{"compound": "bixbyite In2O3", "system": "magnesium–titanium complex (MgIn–TiIn)", "method": "HSE06 hybrid DFT", "net spin moment (charge +1) [μB]": 1, "net spin moment (charge 0) [μB]": 0}
{"compound": "V1.5Cr1.5S4", "space_group": "C2/m", "system": "statistically disordered mixed crystal", "method": "r2SCAN meta-GGA", "mixing energy [meV/atom]": 10.5, "interaction parameter [eV per shared site]": 0.098, "net spin moment [μB/atom]": 0.00, "density [g/cm³]": 4.04, "volume above Vegard's law [%]": -0.5}
{"compound": "Ca2P2S6", "space_group": "C2/m", "method": "r2SCAN+rVV10", "layer strain when freed [%]": 0.0, "layer spacing in the crystal [Å]": 6.58, "shortest contact between layers [Å]": 3.72}
{"compound": "CoTiO3", "space_group": "R-3", "system": "(10-14) surface, ending in O over 2 O", "method": "r2SCAN+U", "tensile surface stress averaged over directions [N/m]": 1.9}
{"compound": "TlH2PO4", "space_group": "P21/c", "system": "(10-2) facet, top layer a half-occupied layer of Tl2H, then O, from the bulk band edges", "method": "HSE06 hybrid DFT", "ionization potential [eV]": 6.64}
{"compound": "Ag3SbSe2S2", "space_group": "C2", "system": "hydrogen at an interstitial site (H_i)", "method": "r2SCAN+rVV10 with HSE06 band edges", "zero phonon line (hole capture at charge 0) [eV]": 0.89, "relaxation energy (hole capture at charge 0) [eV]": 0.42, "mean phonon energy (hole capture at charge 0) [meV]": 23, "classical barrier to nonradiative capture (hole capture at charge 0) [eV]": 0.13, "emission peak if radiative (hole capture at charge 0) [eV]": 0.47, "emission width at 300 K (hole capture at charge 0) [eV]": 0.36}
{"compound": "Sr3BiN", "space_group": "Pm-3m", "system": "Te on Bi's site", "method": "HSE06 hybrid DFT", "transition level above valence band (+1/0) [eV]": 0.92, "transition level below conduction band (+1/0) [eV]": 0.00}
{"compound": "BiAsSe3", "space_group": "R3m", "system": "(0001) facet, top layer Se, then Bi, from the bulk band edges", "method": "r2SCAN+rVV10", "electron affinity [eV]": 5.04}
{"compound": "ordered zincblende In0.5Ga0.5As", "system": "Hf_i migration, doubly positive", "method": "HSE06 hybrid DFT", "migration barrier (within the (0 0 1) plane) [eV]": 1.13}
{"compound": "phenacite-type Ge3N4", "system": "neutral missing germanium atom (VGe), Ge-rich growth conditions", "method": "r2SCAN meta-GGA", "change of net moment [μB]": 0.0}
{"compound": "α-quartz GeO2", "system": "C_i migration, net charge 0", "method": "HSE06 hybrid DFT", "remark": "this method missed its lab check", "migration barrier (along [0 0 1]) [eV]": 2.77}
{"compound": "Sr3Pd2Ag2Ge4", "space_group": "Immm", "system": "(114) facet, top layer Ge, then Ge and SrAg", "method": "r2SCAN meta-GGA", "outer atoms move out from slab middle (Ge) [Å]": -0.20}
{"compound": "zincblende BAs", "system": "silicon–vacancy complex (SiAs–VAs)", "method": "HSE06 hybrid DFT", "remark": "Si_As–v_As(0) can rearrange into a lower defect; shallow levels aren't counted", "highest stable charge [e]": 0}
{"compound": "InGeSe", "space_group": "R-3m", "system": "chlorine substitutional on selenium (ClSe)", "method": "r2SCAN+rVV10 with HSE06 band edges", "transition level above valence band (+1/0) [eV]": 0.74, "transition level below conduction band (+1/0) [eV]": 0.01}
{"compound": "m-HfO2", "system": "calcium–nitrogen complex (CaHf–NO)", "method": "HSE06 hybrid DFT", "remark": "the host may rearrange around Ca_Hf–N_O(+5); Ca_Hf–N_O(+5) may not be converged; the host may rearrange around Ca_Hf–N_O(+4); Ca_Hf–N_O(+4) may not be converged", "transition level above valence band (+5/+4) [eV]": 0.19, "transition level below conduction band (+5/+4) [eV]": 5.50}
{"compound": "α-Y2Si2O7", "system": "(010) facet, top layer O (out of 3 O), then O, 2 O (out of 3 O) and Si, from the bulk band edges", "method": "r2SCAN meta-GGA", "electron affinity [eV]": 2.11}